Calculated properties

Formula  Space group  Method  Remark  Formation energy from the elements [eV per atom]
Al2Ga2As3Sb  Pmm2  PET-MAD-S 1.6 (machine-learned potential)  -  -0.44
HfWN2  P-6  PBEsol  doubtful  -1.09